Calculations on an O vacancy with added 2 Cl near the interface of amorphous Al2O3 on amorphous InGaZnO4 (0.6 Å into the amorphous Al2O3 from interface 1) with HSE06 hybrid DFT (remark: one site in one model; a lower structure may be missing; its depth differs with its charge; not checked against measurements) yield a total detachment energy of 2 Cl to free atoms at unchanged charge state +2 of 0.47 eV and a −ΔE for the capture of 2 free Cl atoms, EF at the VBM of a-InGaZnO4 of 0.47 eV.
With HISS, we obtain for N replacing O near the interface of an amorphous Al2O3 layer on amorphous InGaZn4O7 (6.4 Å into the amorphous InGaZn4O7 from interface 1, at a site bonded to 1 Ga + 1 In + 2 Zn, Fermi level at the VBM of amorphous InGaZn4O7, against N2 molecules and O2 molecules) (remark: one site in one model; includes a wider rearrangement of the stack; not converged with the cell's size; not checked against measurements) a ΔEf, charge state +4 of -2.99 eV and a ΔEf, charge state +3 of -1.34 eV.